DFT results

Task: estimate the SG4 result for a neutral Sn_Mg center (5-fold site) in tetragonal Mg2Sn2Sr (P4/nmm, tetragonal) (30-atom cell).
Answer: density of states within about 0.4 eV of the Fermi level 0.263 states/eV per atom

Q: What does PBEsol give for the (10-10) surface of Sc3RuGa2Al3 (P-62m) (11.4 Å film)?
A: The surface energy is 1.7 J/m².

Task: estimate the PBEsol result for a neutral V_Sb center in rhombohedral Cs5CuSb2 (R-3m, rhombohedral) (32-atom cell, from the pure elements) (remark: doubtful).
Answer: formation energy 3.3 eV

Q: What does HSE06 give for the (100) surface plane of tetragonal Ca2InIr2 (P4/mbm, tetragonal) (13.7 Å film) (remark: doubtful: it includes the strain energy of another functional's geometry)?
A: The surface energy is 1.1 J/m².